Computed values

- monoclinic CaFeGe₂O₆(001) surface (C2/c), 5.2 Å thick: PBEsol magnetic moment 0.40 μB/atom
- Mn3Fe4Co (Pmm2): r2SCAN (remark: doubtful: the cell isn't fully relaxed) magnetic moment 2.92 μB/atom
- cubic Mn₃Ir (Pm3̄m): rev-vdW-DF2 (remark: doubtful) magnetic moment 0.19 μB/atom
- orthorhombic Mn₃SnN (Cmcm): r2SCAN (remark: doubtful: it relaxed to a cell whose proportions differ from the given one's by over 8%) magnetic moment 2.09 μB/atom [experimental value: Mn3SnN (perovskite, Pm-3m): saturation moment per atom = 0.396 μB (ferromagnetic, per Mn atom)]
- tetragonal GdCuGa₃(100) surface (I4mm), 8.2 Å thick: HSE12 magnetic moment 1.42 μB/atom
- rhombohedral KUF₆(112̄0) surface (R3̄), 11.5 Å thick: PBEsol+SOC magnetic moment 0.10 μB/atom
- Fe2Rh2Pt5 (Fmmm), (010) surface, 11.4 Å film: r2SCAN magnetic moment 1.14 μB/atom
- TiAu2Cu (P4/mmm), (110) surface, 8.4 Å film: r2SCAN magnetic moment 0.27 μB/atom
- MnRu2As (Fm-3m), (110) surface, 8.4 Å film: HSE06 magnetic moment 0.85 μB/atom
- monoclinic IrNiO₄(001) surface (P2/c), 5.0 Å thick: HSE06 magnetic moment 0.17 μB/atom
- NiAs-type CoSb (P63/mmc), (11-20) surface, 3.8 Å film: r2SCAN magnetic moment 0.38 μB/atom
- rock-salt plutonium monotelluride(110) surface, 6.5 Å thick: HSEsol magnetic moment 3.00 μB/atom
- orthorhombic MoCo₃ (Pmmn): HSE06 magnetic moment 1.12 μB/atom
- tetragonal SmOBr (samarium oxybromide) (P4/nmm), (100) surface plane, 3.9 Å thick: PBEsol+SOC magnetic moment 1.65 μB/atom
- trigonal Ba₂SrFe₂PbO₉ (P3̄m1): r2SCAN magnetic moment 0.53 μB/atom
- KGdS2 (R-3m), (11-20) surface, 8.1 Å film: PBEsol magnetic moment 1.75 μB/atom